According to HSE06+D3(BJ), a near-interfacial H_i defect in the a-HfO2/single-layer MoS2 heterostructure (4.3 Å into the amorphous HfO2 from interface 1, bonded to 1 Hf + 1 O at charge +1, bonded to 2 Hf at charge -1) (remark: one site in one model; a metastable level; its depth differs with its charge; this method missed its lab check) has a defect level (0/-1) above the valence band edge of monolayer MoS2 of 0.78 eV, a transition level below conduction band of monolayer MoS2 (0/-1) of 1.34 eV, a thermodynamic transition level ε(0/-1) relative to the valence band maximum of amorphous HfO2 of 1.63 eV and a (0/-1) charge transition level below the CBM of amorphous HfO2 of 3.92 eV.
At the HSE06+D3(BJ) level, an O dangling bond (backed by two Al) near the interface of amorphous Al2O3 on monolayer MoS2 (1.2 Å into the amorphous Al2O3 from interface 1) (remark: one site in one model; a metastable level; the defect moves or rebonds away from this site; includes a wider rearrangement of the stack; its depth differs with its charge; this method missed its lab check) shows a defect level (+1/0) above the valence band edge of monolayer MoS2 of 1.23 eV.
According to HISS, an S vacancy near the interface of amorphous SiO2 on monolayer MoS2 (1.5 Å into the monolayer MoS2 from interface 2, at a site bonded to 3 Mo) (remark: one site in one model; one charge is only metastable; the defect moves or rebonds away from this site; includes a wider rearrangement of the stack; not converged with the cell's size; the same calculation in HSE06 missed its lab check) has a defect level (+2/+1) above the valence band edge of monolayer MoS2 of -0.51 eV.